Computed values

NiGe [Pnma, #62], MnP-type, b < a < c, (010)[100] shear, all other stress components relaxed by r2SCAN → d_min(Ni–Ge) at peak stress (neighbor pairs of the unstrained lattice) 2.32 Å, largest separation of initially neighbouring nickel and germanium atoms at the highest stress reached 2.79 Å, d_min(Ni–Ni) at peak stress (neighbor pairs of the unstrained lattice) 2.7 Å, d_max(Ni–Ni) at peak stress over the neighbour pairs of the undeformed lattice 2.92 Å